Simulation summary

We ran DFT-PBEsol on a (010) slab of ordered Hf0.5Zr0.25Ti0.25N (space group C2/m, #12) (6.3 Å film) and found that its vacuum work function is 3.26 eV.
We ran PBE+D3(BJ) on a sheet of 1T-Nb2CS2 (space group P-3m1) (1 layer) and found that its DOS near EF (about ±0.2 eV) is 0.287 states/eV per atom.
When GaIn5Se6 (space group Cm, #8) is calculated with PET-MAD-S 1.6+D3(BJ) (machine-learned potential) (remark: without LO-TO splitting), the ω_max(Γ) is 260 cm⁻¹.
We ran DFT-PBEsol on Nb3Ta2HfN6 (space group Pm, #6) and found that its cell parameter a is 2.978 Å, its lattice parameter b is 5.509 Å, its unit-cell parameter c is 7.883 Å, its density is 11.81 g/cm3, its nearest-neighbor distance averaged over all atoms is 2.185 Å and its mean separation ⟨d⟩ between hafnium and its 6 closest neighbors is 2.238 Å.
When a (10-11) slab of ilmenite-type zinc metastannate (space group R-3, #148) (8.8 Å film) is calculated with rigid-ion Morse (force field), the surface energy σ is 2.50 J/m2.
When Ga substituting for Ge in Ti2Ta2Si3Ge (space group Pm) (1 in 4) is calculated with DFT (r2SCAN), the DOS near EF (about ±0.4 eV) is 0.525 states/eV per atom.
We ran hybrid DFT (HSE06) on a (11-20) slab of BAlN2 (space group P3m1, #156) (8.6 Å film) and found that its ionisation energy is 5.90 eV.
When P_S (6-fold site) in a sheet of GeBi2S2Te2 (1 in 8) is calculated with DFT (LDA) (remark: doubtful), the total spin magnetic moment of the cell is 0.000 μB and the largest single-site spin moment (m_max) is 0.000 μB.